Computed values

LaPSeS$_{3}$ [I4$_{1}$cd], share: 18; r2SCAN0 with 18% exact exchange; band gap by r2SCAN0 with 18% exact exchange: 3.58 eV